BaCuBiSe3 [P2_1/m] by HSE06 => formation energy -1.0 eV/atom
Pd5O8 [F-43m] by MACE-MPA-0 (machine-learned potential) => formation energy -0.4 eV/atom
Cd2SnGePSb3 [P1] by PET-OMAD-S (machine-learned potential) => formation energy 0.0 eV/atom
BeZnTeS [Cm] by BEEF-vdW => formation energy -0.6 eV/atom
Nb4AuAlC2 [P-6m2] by HSE06 (remark: doubtful: it includes the strain energy of another functional's geometry) => formation energy -0.6 eV/atom
HfTaW2Si2 [Fmm2] by r2SCAN+SOC (remark: doubtful: it includes the strain energy of another functional's geometry) => formation energy -0.4 eV/atom
Ta3Ru4Al [P4/mmm] by r2SCAN+SOC (remark: doubtful: it includes the strain energy of another functional's geometry) => formation energy -0.6 eV/atom
LaZnPO [P4/nmm] by MACE-MPA-0 (machine-learned potential) => formation energy -2.0 eV/atom